Calculated properties

We ran rev-vdW-DF2//r²SCAN+rVV10 on the reaction Ru(chd)(CO)3 → Ru(chd)(CO)3* (between the inhibitors; Ru(chd)(CO)3 = tricarbonyl(1,3-cyclohexadiene)ruthenium) at a full inhibitor layer of ethanol (bound by EtOH → C2H5O* + ½ H2; 5.7 per nm²), less one molecule per cell, on bare Ru(0001) surface (lateral cell area: 1.57 nm²) (remark: not checked against measurements; the top may be a constrained point on the way into the layer) and found that its transition-state energy (relative to the separated reactants) is 0.65 eV and its activation barrier (from the adsorbed state) is 1.26 eV.
When the reaction O-H* + Hf(MeCp)2Me2 → O-Hf(MeCp)Me2* + MeCpH (Hf(MeCp)2Me2 = dimethylbis(methylcyclopentadienyl)hafnium) at a full inhibitor layer of aniline (bound by aniline + OH* → C6H6N* + H2O; 4.2 per nm²) on amorphous HfO2 with 6.7 OH per nm² (1.19 nm² cell) is calculated with optB88-vdW//r²SCAN+rVV10 (remark: not checked against measurements; from a constrained structure, not a true saddle; one patch of a glass that a learned potential made), the transition-state energy (relative to the separated reactants) is 5.64 eV and the shift of the transition-state energy by the inhibitor (inhibited less uninhibited surface, each at its best site) is 5.85 eV.
We ran optB88-vdW//r²SCAN+rVV10 on the reaction [C2H5O]* + Hf(NMe2)4 → NMe2* + [C2H5O]Hf(NMe2)3 (Hf(NMe2)4 = tetrakis(dimethylamido)hafnium) at a full inhibitor layer of ethanol (bound by EtOH → C2H5O* + ½ H2; 6.7 per nm²) on bare TiN(100) surface (lateral cell area: 1.78 nm²) (remark: not checked against measurements; from a constrained structure, not a true saddle) and found that its transition-state energy (relative to the separated reactants) is 3.66 eV and its activation barrier (from the adsorbed state) is 4.41 eV.
We ran r²SCAN+rVV10 on the reaction N-H* + MoO2Cl2 → N-MoO2Cl* + HCl at a full inhibitor layer of 1,2,4-triazole (bound by triazole + NH2* → C2H2N3* + NH3; 3.4 per nm²) on amorphous Si3N4 with 4.3 NH2 and 4.3 NH per nm² (1.16 nm² cell) (remark: not checked against measurements; its edge-sharing tetrahedra may be unusually reactive; one patch of a glass that a learned potential made; the slab has a lower form) and found that its transition-state energy (relative to the separated reactants) is 0.45 eV and its activation barrier (from the adsorbed state) is 1.72 eV.
When the reaction Ru(tmm)(CO)3 → Ru(tmm)(CO)2* + CO (Ru(tmm)(CO)3 = tricarbonyl(trimethylenemethane)ruthenium) at a full inhibitor layer of bis(dimethylamino)dimethylsilane (bound by SiMe2(NMe2)2 + H* → SiC4H12N* + C2H7N; 2.0 per nm²) on a-TiO2 (4.1 OH/nm²) (lateral cell area: 1.46 nm²) is calculated with optB88-vdW//r²SCAN+rVV10 (remark: not checked against measurements; one patch of a glass that a learned potential made), the transition-state energy (relative to the separated reactants) is 1.08 eV, the activation barrier (from the adsorbed state) is 1.87 eV, the shift of the transition-state energy by the inhibitor (inhibited less uninhibited surface, each at its best site) is 0.36 eV, the reaction energy (from the separated reactants to the adsorbed products) is 0.86 eV and the reaction energy (from the separated reactants to the separated products) is 1.16 eV.
We ran optB88-vdW//r²SCAN+rVV10 on the reaction Hf(NMe2)4 → C8H23HfN4* + H* (by C-H scission; Hf(NMe2)4 = tetrakis(dimethylamido)hafnium) at a full inhibitor layer of butylamine (bound by BuNH2 → C4H10N* + ½ H2; 6.1 per nm²) on bare W(110) (1.48 nm² cell) (remark: not checked against measurements; from a constrained structure, not a true saddle; the inhibitors move aside, over an unknown barrier) and found that its transition-state energy (relative to the separated reactants) is 6.46 eV, its activation barrier (from the adsorbed state) is 7.24 eV and its shift of the transition-state energy by the inhibitor (inhibited less uninhibited surface, each at its best site) is 9.38 eV.
We ran PBE0-D3(BJ) on r²SCAN+rVV10 geometries on the reaction Si-CH3 + H2 → Si-H + CH4 of one molecule with one Si-CH3 bond in Si36N22C28H54 model of a-SiCN:H at 39 at% H (attack at the Si of one SiN2C2 unit, 1.85 Å bond picked for low final-state energy, leaving C attached to 3 H and 1 Si at 108°, 110° and 114° to this bond) (remark: barely checked against measurements; the glass is a bond-switching model; other bonds change too; probably about 0.2 eV too low, to judge by coupled cluster on molecules) and found that its transition-state energy (relative to the free gas and the empty glass) is 2.75 eV and its activation barrier (from the molecule's lowest state beside the bond) is 2.84 eV.
We ran rev-vdW-DF2//r²SCAN+rVV10 on the reaction [C4H9O3P]H* + HfCl4 → [C4H9O3P]HfCl3* + HCl at a full inhibitor layer of butylphosphonic acid (bound by BuPO3H2 + OH* → PC4H10O3* + H2O; 5.4 per nm²), less one molecule per cell, on a-Al2O3 (7.2 OH/nm²) (lateral cell area: 1.11 nm²) (remark: not checked against measurements; one patch of a glass that a learned potential made; the reference layer relaxed to a lower form; the slab has a lower form) and found that its transition-state energy (relative to the separated reactants) is -0.06 eV and its activation barrier (from the adsorbed state) is 0.62 eV.
We ran optB88-vdW//r²SCAN+rVV10 on the reaction Ru(EtCp)2 → C14H17Ru* + H* (by C-H scission; Ru(EtCp)2 = bis(ethylcyclopentadienyl)ruthenium) at a full inhibitor layer of benzenethiol (bound by PhSH → C6H5S* + ½ H2; 5.4 per nm²), less one molecule per cell, on bare Cu(111) surface (lateral cell area: 1.48 nm²) (remark: not checked against measurements; an unconfirmed saddle; the inhibitors move aside, over an unknown barrier) and found that its transition-state energy (relative to the separated reactants) is 2.20 eV, its activation barrier (from the adsorbed state) is 2.95 eV and its shift of the transition-state energy by the inhibitor (inhibited less uninhibited surface, each at its best site) is 2.02 eV.
We ran r²SCAN+rVV10 on the reaction O-H* + HfCl4 → O-HfCl3* + HCl at a full inhibitor layer of butyltrihydroxysilane (bound by Si(nBu)(OH)3 + H* → SiC4H11O2* + H2O; 2.8 per nm²) on a-SiO2 (4.1 OH/nm²) (lateral cell area: 1.45 nm²) (remark: not checked against measurements; one patch of a glass that a learned potential made; the slab has a lower form) and found that its transition-state energy (relative to the separated reactants) is -0.36 eV, its activation barrier (from the adsorbed state) is 1.28 eV, its shift of the transition-state energy by the inhibitor (inhibited less uninhibited surface, each at its best site) is 0.37 eV, its reaction energy (from the separated reactants to the adsorbed products) is -0.48 eV and its reaction energy (from the separated reactants to the separated products) is -0.24 eV.